Compound	Symmetry	Theory	Result
antiperovskite InCe3C	-	r²SCAN	Ce 5d electron count per atom (filled states) 2.1; mean energy of the filled cerium 5d states measured from the Fermi level -1.76 eV; Ce 4f electron count per atom (filled states) 1.1; mean energy of the filled cerium 4f states measured from the Fermi level -0.55 eV; In 5s electron count per atom (filled states) 1.2; mean energy of the filled indium 5s states measured from the Fermi level -5.11 eV
Sn4Cu2Y3	#12	r²SCAN	Y 4d electron count per atom (filled states) 2.1; mean energy of the filled yttrium 4d states measured from the Fermi level -2.20 eV; Cu 3d electron count per atom (filled states) 9.7; mean energy of the filled copper 3d states measured from the Fermi level -3.42 eV; Sn 5s electron count per atom (filled states) 1.3; mean energy of the filled tin 5s states measured from the Fermi level -8.01 eV
UMg2Rb3Se6	#12	r2SCAN+rVV10	Rb 4p electron count per atom (filled states) 6.0; occupied Rb 4p band center relative to the valence band maximum -10.62 eV; U 6d electron count per atom (filled states) 2.6; U 5f electron count per atom (filled states) 2.8; occupied U 5f band center relative to the valence band maximum -0.53 eV; Se 4p electron count per atom (filled states) 4.9
Pd2GeSi	#11	r²SCAN	Si 3p electron count per atom (filled states) 2.6; mean energy of the filled silicon 3p states measured from the Fermi level -4.35 eV
RuY2Ge	#11	r²SCAN	Ge 4p electron count per atom (filled states) 3.0; mean energy of the filled germanium 4p states measured from the Fermi level -2.71 eV
HfTe4Br6	#2	r2SCAN+rVV10	Hf 5d electron count per atom (filled states) 2.5; Te 5s electron count per atom (filled states) 1.9; occupied Te 5s band center relative to the valence band maximum -10.71 eV; Te 5p electron count per atom (filled states) 3.7; occupied Te 5p band center relative to the valence band maximum -2.48 eV; Br 4p electron count per atom (filled states) 5.4
La2ScPt4Al3	P-4m2	r²SCAN	La 5d electron count per atom (filled states) 2.1; mean energy of the filled lanthanum 5d states measured from the Fermi level -2.57 eV; La 4f electron count per atom (filled states) 0.2; mean energy of the filled lanthanum 4f states measured from the Fermi level -2.23 eV; Sc 3d electron count per atom (filled states) 1.8; mean energy of the filled scandium 3d states measured from the Fermi level -2.47 eV
FeAsO4	#2	r2SCAN+U	O 2p electron count per atom (filled states) 5.0; occupied O 2p band center relative to the valence band maximum -2.39 eV
TaKBr6	#216	r2SCAN+rVV10	K 3p electron count per atom (filled states) 6.0; occupied K 3p band center relative to the valence band maximum -12.64 eV; Ta 5d electron count per atom (filled states) 3.4; Br 4p electron count per atom (filled states) 5.3; occupied Br 4p band center relative to the valence band maximum -1.76 eV
La3InS6	P21212	r²SCAN	S 3p electron count per atom (filled states) 4.7; occupied S 3p band center relative to the valence band maximum -1.93 eV
Zn6La2Ba	#191	r²SCAN	Ba 5p electron count per atom (filled states) 6.0; mean energy of the filled barium 5p states measured from the Fermi level -13.60 eV; La 5d electron count per atom (filled states) 2.8; mean energy of the filled lanthanum 5d states measured from the Fermi level -1.76 eV; La 4f electron count per atom (filled states) 0.2; mean energy of the filled lanthanum 4f states measured from the Fermi level -1.05 eV
InSnSb2	R-3m	r2SCAN+rVV10	Sb 5s electron count per atom (filled states) 1.6; mean energy of the filled antimony 5s states measured from the Fermi level -9.01 eV; Sb 5p electron count per atom (filled states) 3.4; mean energy of the filled antimony 5p states measured from the Fermi level -2.70 eV
Pd14FeTi	#123	r²SCAN	Ti 3d electron count per atom (filled states) 2.6; mean energy of the filled titanium 3d states measured from the Fermi level -2.71 eV; Fe 3d electron count per atom (filled states) 6.3; mean energy of the filled iron 3d states measured from the Fermi level -4.06 eV; Pd 4d electron count per atom (filled states) 9.3; mean energy of the filled palladium 4d states measured from the Fermi level -2.72 eV
NH4BAsO4F	#9	r2SCAN+rVV10	As 4s electron count per atom (filled states) 0.6; occupied As 4s band center relative to the valence band maximum -8.70 eV; As 4p electron count per atom (filled states) 1.2; occupied As 4p band center relative to the valence band maximum -4.57 eV; O 2p electron count per atom (filled states) 4.9; occupied O 2p band center relative to the valence band maximum -2.12 eV
HfCrSe4	#10	r2SCAN+rVV10	Cr 3d electron count per atom (filled states) 4.8; mean energy of the filled chromium 3d states measured from the Fermi level -2.01 eV; Hf 5d electron count per atom (filled states) 2.7; Se 4p electron count per atom (filled states) 4.4; mean energy of the filled selenium 4p states measured from the Fermi level -2.52 eV
Ni2Sc3	#148	r²SCAN	Sc 3d electron count per atom (filled states) 1.8; mean energy of the filled scandium 3d states measured from the Fermi level -1.76 eV; Ni 3d electron count per atom (filled states) 8.9; mean energy of the filled nickel 3d states measured from the Fermi level -2.19 eV